Relaxed structures from a DFT study of these cases:
- tetrakis(dimethylamido)hafnium adsorbed on a full inhibitor layer of (3-aminopropyl)triethoxysilane (bound by APTES → SiC9H22NO3* + H*; 1.7 per nm²) on amorphous Si3N4 with 4.3 NH2 and 4.3 NH per nm²
- the reaction [C9H21NO3Si]H* + Hf(NMe2)4 → [C9H21NO3Si]Hf(NMe2)3* + HNMe2 (Hf(NMe2)4 = tetrakis(dimethylamido)hafnium) at a full inhibitor layer of (3-aminopropyl)triethoxysilane (bound by APTES → SiC9H22NO3* + H*; 1.7 per nm²) on amorphous Si3N4 with 4.3 NH2 and 4.3 NH per nm²
- the reaction N-H* + Hf(NMe2)4 → N-Hf(NMe2)3* + HNMe2 (Hf(NMe2)4 = tetrakis(dimethylamido)hafnium) at a full inhibitor layer of (3-aminopropyl)triethoxysilane (bound by APTES → SiC9H22NO3* + H*; 1.7 per nm²) on amorphous Si3N4 with 4.3 NH2 and 4.3 NH per nm²
- tetrakis(dimethylamido)hafnium adsorbed on a full inhibitor layer of (3-aminopropyl)triethoxysilane (bound by APTES → SiC9H22NO3* + H*; 1.7 per nm²), less one molecule per cell, on amorphous Si3N4 with 4.3 NH2 and 4.3 NH per nm²
- the reaction N-H* + Hf(NMe2)4 → N-Hf(NMe2)3* + HNMe2 (Hf(NMe2)4 = tetrakis(dimethylamido)hafnium) at a full inhibitor layer of (3-aminopropyl)triethoxysilane (bound by APTES → SiC9H22NO3* + H*; 1.7 per nm²), less one molecule per cell, on amorphous Si3N4 with 4.3 NH2 and 4.3 NH per nm²
- the reaction [C9H21NO3Si]H* + Hf(NMe2)4 → [C9H21NO3Si]Hf(NMe2)3* + HNMe2 (Hf(NMe2)4 = tetrakis(dimethylamido)hafnium) at a full inhibitor layer of (3-aminopropyl)triethoxysilane (bound by APTES → SiC9H22NO3* + H*; 1.7 per nm²), less one molecule per cell, on amorphous Si3N4 with 4.3 NH2 and 4.3 NH per nm²

They can include metastable forms and reference structures, such as a clean host or a free molecule. Learned potentials proposed many of the starting structures, and made any amorphous part.

A slab (C15H68HfN50O3Si32), relaxed in r2SCAN+rVV10 with the first 39 atoms held:
169
Lattice="10.7284 0 0 0.5929 10.8538 0 0 0 30" pbc="T T F"
H 2.188 4.547 6
H 5.754 2.33 6.18
H 10.494 4.261 6.169
H 3.997 7.335 6.398
H 6.981 8.052 6.417
H 3.483 2.948 6.589
H 6.258 10.457 6.727
H 5.228 4.859 6.786
Si 1.007 4.577 6.898
H 1.956 8.568 7.009
H 10.335 1.802 7.178
N 3.734 6.919 7.282
Si 5.192 1.868 7.478
N 3.711 2.662 7.536
N 8.811 6.255 7.483
H 2.967 10.382 7.474
N 5.474 0.144 7.553
H 8.732 0.884 7.606
H 11.187 8.916 7.608
N 0.959 6.191 7.706
Si 7.428 7.49 7.714
N 8.138 0.096 7.828
Si 4.791 5.75 7.882
Si 2.231 7.385 7.867
N 10.335 8.554 8.019
N 1.193 3.546 8.275
Si 10.277 6.88 8.401
N 3.258 10.443 8.433
Si 10.619 2.415 8.501
N 6.178 6.616 8.522
Si 6.697 0.455 8.707
N 6.376 2.136 8.839
Si 2.889 3.427 8.774
Si 9.291 9.658 8.783
Si 8.696 4.95 8.914
N 7.897 8.588 8.904
N 9.094 3.269 8.985
N 3.942 4.813 9.137
N 2.371 7.853 9.543
N 0.538 1.172 9.549
Si 2.249 0.792 9.606
Si 3.479 9.254 9.628
N 9.798 5.969 9.791
Si 7.49 3.026 9.859
N 7.283 4.749 9.908
N 3.074 2.249 9.983
N 4.964 8.614 10.009
Si 6.613 8.926 10.008
Si 6.416 6.2 10.224
N 7.064 10.53 10.329
N 9.578 10.642 10.263
Si 10.467 0.339 10.844
Si 3.95 5.036 10.825
N 3.379 10.551 10.804
Si 2.043 7.047 11.142
N 5.013 6.239 11.243
N 6.926 7.649 11.172
N 2.341 5.293 11.325
N 0.909 9.672 11.305
N 7.749 2.458 11.492
Si 10.071 5.756 11.451
H 1.901 9.693 11.487
Si 8.415 10.311 11.457
Si 3.642 2.396 11.608
N 4.681 3.706 11.556
N 0.455 7.034 11.748
Si 4.802 7.918 11.655
N 10.502 4.092 11.823
N 4.673 1.192 12.245
N 3.091 7.958 12.231
N 9.046 8.837 12.199
N 10.437 1.325 12.285
Si 9.395 2.751 12.308
Si 10.741 8.608 12.295
Si 4.25 10.655 12.301
H 5.128 3.954 12.43
Si 1.43 4.186 12.355
Si 6.378 1.695 12.539
N 8.789 6.068 12.539
Si 7.964 7.542 12.548
N 2.207 2.639 12.562
N 5.203 9.269 12.713
N 7.198 0.216 12.845
H 6.157 9.609 12.823
H 8.506 5.303 13.144
Si 1.238 1.335 13.293
N 2.844 10.725 13.347
H 3.804 4.902 13.56
Si 2.504 8.999 13.626
H 7.628 0.024 13.736
N 0.79 8.826 13.818
N 6.205 2.691 13.91
N 8.999 3.194 13.938
N 1.365 4.887 13.995
N 7.105 7.543 14.027
H 6.796 3.488 14.082
H 1.915 5.74 14.073
H 0.412 5.154 14.234
H 5.375 5.142 14.32
H 6.41 8.228 14.274
H 8.38 2.559 14.431
H 5.327 2.75 14.413
H 9.861 3.208 14.486
C 4.288 5.208 14.482
H 4.072 6.273 14.626
H 0.552 8.187 14.57
H 7.565 7.161 14.84
N 0.94 1.93 14.855
H 4.163 8.125 14.953
H 8.829 0.086 15.119
N 3.215 8.448 15.096
H 0.384 1.328 15.461
N 3.848 4.412 15.603
H 6.991 10.334 15.564
Hf 2.005 3.441 15.9
H 1.145 9.943 15.976
H 3.589 10.286 16.11
C 9.069 10.604 16.102
H 6.778 1.076 16.221
H 9.282 9.531 16.169
C 7 0.011 16.308
H 4.101 1.419 16.334
C 3.152 9.297 16.297
H 1.675 6.356 16.543
H 5.739 4.49 16.573
H 10.635 6.531 16.573
C 4.683 4.763 16.742
C 1.723 9.488 16.785
N 0.634 4.565 16.877
H 4.667 5.852 16.922
H 9.253 4.458 17.048
C 0.761 5.992 17.024
H 1.274 8.507 16.964
O 9.24 0.473 17.066
H 3.743 8.82 17.087
H 7.291 10.52 17.299
C 3.899 1.617 17.394
H 10.117 2.95 17.392
C 10.171 4.037 17.496
N 2.719 2.44 17.559
H 4.346 4.271 17.654
H 1.476 0.487 17.846
H 4.799 2.1 17.812
H 3.798 0.642 17.894
C 1.602 10.366 18.036
H 0.798 6.297 18.082
Si 10.541 10.655 18.385
H 7.781 2.3 18.601
H 10.14 4.266 18.572
O 9.707 9.259 18.623
H 9.014 6.71 18.755
H 2.122 9.919 18.891
C 2.467 2.686 18.962
H 1.578 3.305 19.09
H 3.315 3.203 19.443
H 2.311 1.751 19.522
H 10.997 7.977 19.611
O 9.779 0.802 19.661
C 7.906 2.361 19.683
C 8.966 7.257 19.698
C 9.979 8.378 19.709
H 7.958 7.655 19.815
H 8.561 3.204 19.909
H 7.812 0.236 20.029
H 6.93 2.551 20.136
C 8.491 1.075 20.226
H 9.161 6.556 20.513
H 9.934 8.93 20.656
H 8.629 1.141 21.309

A slab (C9H51N47O3Si32), relaxed in r2SCAN+rVV10 with the first 39 atoms held:
142
Lattice="10.7284 0 0 0.5929 10.8538 0 0 0 30" pbc="T T F"
H 2.188 4.547 6
H 5.754 2.33 6.18
H 10.494 4.261 6.169
H 3.997 7.335 6.398
H 6.981 8.052 6.417
H 3.483 2.948 6.589
H 6.258 10.457 6.727
H 5.228 4.859 6.786
Si 1.007 4.577 6.898
H 1.956 8.568 7.009
H 10.335 1.802 7.178
N 3.734 6.919 7.282
Si 5.192 1.868 7.478
N 3.711 2.662 7.536
N 8.811 6.255 7.483
H 2.967 10.382 7.474
N 5.474 0.144 7.553
H 8.732 0.884 7.606
H 11.187 8.916 7.608
N 0.959 6.191 7.706
Si 7.428 7.49 7.714
N 8.138 0.096 7.828
Si 4.791 5.75 7.882
Si 2.231 7.385 7.867
N 10.335 8.554 8.019
N 1.193 3.546 8.275
Si 10.277 6.88 8.401
N 3.258 10.443 8.433
Si 10.619 2.415 8.501
N 6.178 6.616 8.522
Si 6.697 0.455 8.707
N 6.376 2.136 8.839
Si 2.889 3.427 8.774
Si 9.291 9.658 8.783
Si 8.696 4.95 8.914
N 7.897 8.588 8.904
N 9.094 3.269 8.985
N 3.942 4.813 9.137
N 2.371 7.853 9.543
N 0.548 1.168 9.538
Si 2.265 0.797 9.608
Si 3.479 9.256 9.628
Si 7.494 3.025 9.847
N 9.797 5.971 9.785
N 7.283 4.745 9.908
N 3.083 2.256 9.994
N 4.968 8.613 10.009
Si 6.622 8.925 10.027
Si 6.425 6.201 10.224
N 7.071 10.53 10.344
N 9.578 10.635 10.266
Si 10.476 0.324 10.82
Si 3.929 5.045 10.831
N 3.404 10.559 10.806
Si 2.004 7.026 11.112
N 5.018 6.241 11.246
N 6.972 7.634 11.157
N 2.304 5.282 11.286
N 0.915 9.664 11.294
Si 10.058 5.753 11.442
N 7.759 2.447 11.474
H 1.899 9.7 11.511
Si 8.427 10.352 11.486
Si 3.627 2.401 11.637
N 4.623 3.739 11.625
Si 4.739 7.906 11.628
N 0.43 7.038 11.748
N 10.494 4.096 11.792
N 3.05 7.937 12.176
N 4.696 1.213 12.273
N 10.441 1.316 12.256
Si 9.417 2.747 12.275
Si 10.767 8.61 12.332
N 9.07 8.88 12.273
Si 4.291 10.66 12.298
Si 1.419 4.174 12.373
H 5.085 3.97 12.5
N 8.766 6.07 12.518
Si 7.99 7.573 12.535
Si 6.407 1.733 12.552
N 2.172 2.606 12.573
N 5.148 9.225 12.7
N 7.336 0.338 12.892
H 8.436 5.317 13.108
Si 1.228 1.26 13.248
H 6.005 9.272 13.239
N 2.88 10.7 13.35
Si 2.59 8.93 13.609
H 7.838 10.619 13.719
N 0.883 8.698 13.844
N 6.198 2.831 13.851
N 9.065 3.186 13.924
N 1.306 4.799 13.996
H 0.999 5.768 14.04
N 7.17 7.822 14.039
H 7.007 3.314 14.221
H 6.355 7.254 14.24
H 9.841 3.725 14.3
H 8.9 2.396 14.538
H 5.461 2.667 14.519
H 2.167 4.731 14.527
H 11.207 9.196 14.629
H 7.802 7.791 14.837
N 0.771 1.512 14.893
N 3.381 8.383 15.042
H 9.721 10.775 15.03
H 9.37 5.713 15.141
H 4.363 8.612 15.083
H 0.552 2.461 15.167
H 1.458 1.136 15.533
H 8.398 9.887 15.817
H 1.354 6.993 15.868
C 9.276 10.521 15.997
H 7.555 1.486 16.139
C 9.29 5.993 16.193
O 9.308 7.424 16.228
H 7.145 5.797 16.268
C 2.7 8.578 16.324
H 2.015 9.439 16.3
C 8.286 0.927 16.731
H 8.033 4.342 16.744
H 10.175 5.594 16.702
C 1.91 7.34 16.743
O 10.263 9.794 16.741
C 8.024 5.434 16.805
H 9.165 1.555 16.894
H 2.616 6.544 17.002
H 3.441 8.809 17.096
Si 10.033 8.316 17.394
H 7.837 0.692 17.697
H 7.933 5.729 17.852
C 0.949 7.622 17.912
H 0.744 6.699 18.468
H 1.426 8.293 18.637
O 8.987 8.332 18.658
H 10.221 10.59 19.571
C 9.334 8.665 19.998
H 8.498 10.65 19.966
C 9.443 10.162 20.207
H 10.275 8.174 20.275
H 8.55 8.249 20.636
H 9.689 10.38 21.249

A slab (C17H75HfN51O3Si32), relaxed in r2SCAN+rVV10 with the first 39 atoms held:
179
Lattice="10.7284 0 0 0.5929 10.8538 0 0 0 30" pbc="T T F"
H 2.188 4.547 6
H 5.754 2.33 6.18
H 10.494 4.261 6.169
H 3.997 7.335 6.398
H 6.981 8.052 6.418
H 3.483 2.948 6.589
H 6.258 10.457 6.727
H 5.228 4.859 6.786
Si 1.007 4.577 6.898
H 1.956 8.568 7.009
H 10.335 1.802 7.178
N 3.734 6.919 7.282
Si 5.192 1.868 7.478
N 3.711 2.662 7.536
N 8.811 6.255 7.483
H 2.967 10.382 7.474
N 5.474 0.144 7.553
H 8.732 0.884 7.606
H 11.187 8.916 7.608
N 0.959 6.191 7.706
Si 7.428 7.49 7.714
N 8.138 0.096 7.828
Si 4.791 5.75 7.882
Si 2.231 7.385 7.867
N 10.335 8.554 8.019
N 1.193 3.546 8.275
Si 10.277 6.88 8.401
N 3.258 10.443 8.433
Si 10.619 2.415 8.501
N 6.178 6.616 8.522
Si 6.697 0.455 8.707
N 6.376 2.136 8.839
Si 2.889 3.427 8.774
Si 9.291 9.658 8.783
Si 8.696 4.95 8.914
N 7.897 8.588 8.904
N 9.094 3.269 8.985
N 3.942 4.813 9.137
N 2.371 7.853 9.543
N 0.556 1.173 9.524
Si 2.269 0.796 9.604
Si 3.479 9.253 9.628
Si 7.493 3.026 9.837
N 9.795 5.978 9.786
N 7.279 4.745 9.906
N 3.093 2.251 9.987
N 4.961 8.611 10.036
Si 6.619 8.914 10.03
Si 6.413 6.199 10.227
N 9.575 10.649 10.249
N 7.065 10.526 10.341
Si 10.481 0.319 10.787
Si 3.927 5.039 10.833
N 3.404 10.56 10.809
Si 2.028 7.032 11.153
N 6.961 7.623 11.163
N 0.919 9.647 11.2
N 2.308 5.277 11.299
N 5.004 6.241 11.252
Si 10.074 5.744 11.436
N 7.769 2.432 11.451
H 1.883 9.67 11.496
Si 8.427 10.348 11.464
Si 3.645 2.381 11.626
N 4.628 3.728 11.612
N 10.502 4.073 11.743
Si 4.734 7.905 11.668
N 0.445 7.031 11.764
N 10.446 1.297 12.229
Si 9.424 2.733 12.238
Si 10.748 8.623 12.249
N 9.052 8.863 12.202
N 4.714 1.198 12.273
Si 1.42 4.132 12.341
N 3.051 7.942 12.273
Si 4.296 10.643 12.292
Si 6.429 1.73 12.531
H 5.111 3.96 12.475
N 8.789 6.059 12.517
Si 7.992 7.55 12.531
N 2.183 2.568 12.553
N 5.169 9.223 12.74
N 7.353 0.328 12.877
H 8.502 5.32 13.146
H 6.108 9.386 13.078
Si 1.223 1.24 13.223
N 2.914 10.713 13.368
H 7.955 10.645 13.731
N 6.245 2.869 13.796
N 0.778 8.847 13.766
Si 2.519 8.977 13.755
N 9.078 3.198 13.873
N 1.263 4.68 13.97
H 0.987 5.65 14.049
N 7.193 7.754 14.048
H 7.038 3.422 14.094
H 6.242 7.439 14.179
H 9.862 3.722 14.258
H 11.113 9.596 14.33
H 8.792 2.466 14.512
H 5.496 2.818 14.465
H 2.078 4.542 14.554
H 5.662 0.693 14.831
N 0.695 1.4 14.851
H 7.738 7.5 14.867
H 0.129 2.192 15.112
H 3.402 0.011 15.209
H 6.14 9.824 15.249
H 0.657 6.736 15.385
N 2.981 8.67 15.385
H 1.419 1.267 15.541
H 4.606 6.585 15.472
H 3.682 2.231 15.644
H 7.963 5.105 15.555
H 9.456 8.922 15.576
C 5.986 10.841 15.617
H 8.178 0.463 15.788
H 2.249 6.201 15.95
N 3.997 0.164 16.034
H 9.654 4.883 15.993
H 0.982 8.924 16.119
C 1.385 6.82 16.194
C 1.845 8.269 16.236
C 8.664 5.127 16.395
H 6.033 0.141 16.481
H 9.777 0.213 16.473
C 3.762 1.543 16.495
H 4.285 5.2 16.53
H 5.903 5.919 16.505
C 4.828 6.162 16.456
C 9.093 9.326 16.531
H 8.027 9.093 16.604
C 9.317 10.82 16.595
O 8.671 6.467 16.878
H 8.22 3.12 17.032
H 2.845 1.602 17.083
H 4.587 1.863 17.132
H 2.078 8.426 17.317
Hf 4.06 9.1 17.291
H 1.595 10.771 17.322
C 8.253 4.128 17.456
H 0.642 5.269 17.524
C 0.757 6.361 17.516
N 4.431 7.076 17.497
H 8.371 0.362 17.55
O 9.786 8.7 17.61
H 7.265 4.371 17.85
Si 9.814 7.088 17.879
H 8.957 4.128 18.291
H 1.452 6.58 18.335
H 6.83 7.723 18.279
N 5.754 9.527 18.438
C 1.702 10.687 18.409
H 6.246 0.482 18.757
H 1.131 0.858 18.817
H 3.771 5.592 18.847
C 4.482 6.434 18.792
N 2.906 9.966 18.754
H 0.785 10.204 18.774
C 6.79 8.624 18.89
H 7.78 9.094 18.862
H 4.479 0.6 18.951
H 5.479 6.029 19.026
C 5.934 10.801 19.1
O 9.4 6.762 19.423
H 4.223 7.139 19.588
H 6.633 8.312 19.938
C 3.073 9.892 20.187
H 6.056 10.675 20.189
H 0.511 7.172 20.307
H 9.87 9.274 20.353
H 3.997 9.372 20.438
H 2.52 0.041 20.642
C 10.171 7.148 20.561
H 2.235 9.36 20.667
C 9.734 8.493 21.102
H 10.034 6.368 21.314
H 8.681 8.47 21.385
H 10.327 8.75 21.983

A slab (C15H68HfN50O3Si32), relaxed in r2SCAN+rVV10 with the first 39 atoms held:
169
Lattice="10.7284 0 0 0.5929 10.8538 0 0 0 30" pbc="T T F"
H 2.188 4.547 6
H 5.754 2.33 6.18
H 10.494 4.261 6.169
H 3.997 7.335 6.398
H 6.981 8.052 6.417
H 3.483 2.948 6.589
H 6.258 10.457 6.727
H 5.228 4.859 6.786
Si 1.007 4.577 6.898
H 1.956 8.568 7.009
H 10.335 1.802 7.178
N 3.734 6.919 7.282
Si 5.192 1.868 7.478
N 3.711 2.662 7.536
N 8.811 6.255 7.483
H 2.967 10.382 7.474
N 5.474 0.144 7.553
H 8.732 0.884 7.606
H 11.187 8.916 7.608
N 0.959 6.191 7.706
Si 7.428 7.49 7.714
N 8.138 0.096 7.828
Si 4.791 5.75 7.882
Si 2.231 7.385 7.867
N 10.335 8.554 8.019
N 1.193 3.546 8.275
Si 10.277 6.88 8.401
N 3.258 10.443 8.433
Si 10.619 2.415 8.501
N 6.178 6.616 8.522
Si 6.697 0.455 8.707
N 6.376 2.136 8.839
Si 2.889 3.427 8.774
Si 9.291 9.658 8.783
Si 8.696 4.95 8.914
N 7.897 8.588 8.904
N 9.094 3.269 8.985
N 3.942 4.813 9.137
N 2.371 7.853 9.543
N 0.532 1.154 9.544
Si 2.249 0.793 9.606
Si 3.478 9.254 9.63
Si 7.497 3.025 9.839
N 9.785 5.991 9.788
N 7.284 4.745 9.908
N 3.074 2.249 9.984
N 4.968 8.621 10.004
Si 6.619 8.927 10.01
Si 6.417 6.198 10.218
N 7.076 10.529 10.347
N 9.589 10.582 10.28
Si 10.471 0.308 10.841
Si 3.926 5.047 10.834
N 3.375 10.556 10.811
N 5.014 6.242 11.235
Si 2.03 7.042 11.153
N 6.952 7.642 11.152
N 2.307 5.287 11.31
N 7.771 2.429 11.449
Si 10.06 5.754 11.436
N 0.914 9.665 11.383
Si 8.425 10.294 11.489
Si 3.621 2.396 11.622
N 4.612 3.734 11.613
Si 4.799 7.916 11.643
H 1.907 9.679 11.556
N 10.478 4.078 11.706
N 0.443 7.023 11.781
Si 9.413 2.751 12.249
N 3.104 7.951 12.23
N 4.69 1.212 12.25
N 10.421 1.313 12.263
Si 1.387 4.135 12.321
N 9.046 8.829 12.296
Si 4.278 10.662 12.29
Si 10.757 8.588 12.376
Si 6.406 1.714 12.504
N 2.156 2.577 12.545
H 5.115 3.943 12.471
N 8.784 6.05 12.543
Si 7.948 7.52 12.558
N 5.218 9.271 12.691
N 7.225 0.241 12.868
H 6.17 9.594 12.852
H 8.427 5.253 13.057
Si 1.21 1.257 13.271
N 2.894 10.704 13.376
N 6.271 2.885 13.739
Si 2.589 8.97 13.674
H 7.627 0.022 13.768
N 9.074 3.228 13.892
N 0.878 8.739 13.887
H 7.117 3.368 14.024
N 1.16 4.625 13.959
N 7.042 7.506 14.019
H 6.161 7.989 14.128
H 0.847 5.566 14.161
H 9.869 3.752 14.261
H 8.901 2.455 14.528
H 5.596 2.77 14.474
H 7.045 6.644 14.541
H 1.897 4.349 14.589
H 0.632 8.076 14.616
H 2.869 5.982 14.754
N 0.75 1.505 14.899
H 3.93 2.214 15.042
H 0.486 2.424 15.229
N 3.405 8.606 15.154
H 6.731 1.181 15.483
H 8.9 6.35 15.525
H 1.35 1.055 15.578
H 9.522 8.78 15.561
H 4.292 6.015 15.746
C 3.208 6.167 15.772
C 4.152 1.936 16.085
C 2.891 7.616 16.093
N 4.801 0.644 16.218
H 1.812 7.711 16.232
O 10.782 6.498 16.323
C 6.245 0.721 16.352
C 9.376 6.791 16.404
H 4.763 2.732 16.538
H 2.801 4.171 16.529
C 9.144 8.283 16.456
H 8.072 8.478 16.515
H 7.261 10.576 16.477
H 3.187 1.938 16.602
H 1.16 9.708 16.604
Hf 4.335 9.777 16.557
O 10.707 3.847 16.785
C 2.564 5.208 16.788
H 8.025 3.803 16.896
H 9.827 2.058 17.112
H 5.538 6.805 17.051
H 3.298 7.813 17.12
H 6.534 1.318 17.232
Si 0.723 5.253 17.155
H 8.954 6.315 17.294
H 9.636 8.718 17.33
H 0.148 0.228 17.617
C 9.898 3.021 17.625
C 1.387 10.195 17.553
N 2.785 10.569 17.634
H 3.051 5.361 17.762
N 5.617 8.765 17.81
C 8.517 3.597 17.85
C 5.856 7.346 17.944
H 6.927 7.135 18.09
H 7.906 2.88 18.404
H 8.568 4.517 18.433
H 1.088 9.524 18.376
H 10.404 2.861 18.582
C 2.439 0.551 18.793
H 3.481 0.878 18.824
H 1.809 1.454 18.772
O 0.454 5.428 18.766
H 5.329 6.913 18.811
H 1.441 7.263 18.832
H 6.044 10.554 18.839
H 7.317 9.332 18.938
C 6.225 9.48 18.917
H 9.763 7.634 19.378
C 0.904 6.569 19.492
H 2.221 0.027 19.737
H 5.832 9.141 19.888
C 10.458 7.271 20.137
H 1.613 6.227 20.253
H 10.798 8.124 20.727
H 9.921 6.585 20.794
